When the Ga_As-Ga_As associate in zincblende gallium monoarsenide (space group F4̄3m, #216) (in the q = -2 charge state) is calculated with r2SCAN meta-GGA, the As Bader charge averaged over 4 atoms located 5.2 Å from the center of the defect is -0.67 e.
When the Hᵢ-Te_As associate in zincblende aluminium arsenide (charge 0, atom: As with 4 Al at 2.43 to 2.46 Å, 3.0 Å from the defect) is calculated with r2SCAN meta-GGA, the ground-state Bader charge of As is -2.00 e and the change in As Bader charge relative to the perfect crystal is -0.01 e.